First-principles data

compound	space group	functional	Vzz(Mg) [×10²¹ V/m²]	ηQ(Mg)	abs(CQ) for Mg [MHz]	highest-frequency Mg NQR line [MHz]	Vzz(Mn) [×10²¹ V/m²]	ηQ(Mn)
MgMnO4	C2221	r2SCAN+U	-0.43	0.94	2.09	0.558	5.68	0.84